Computed values

Q: What does AM05 give for a two-dimensional crystal of In5GaTe5Se?
A: The energy of mixing from In5GaSe6 and In5GaTe6 as such sheets is 11.69 meV/atom.